{"compound": "Al₄CS₂O₂", "space_group": "Cmc2₁, no. 36", "method": "DFT-PBEsol", "remark": "doubtful: the cell and its end members may not have kept one structure", "energy of mixing ΔE_mix (reference states: Al₄CO₄ and Al₄CS₄, both in space group Cmc21) [meV atom⁻¹]": 108.7}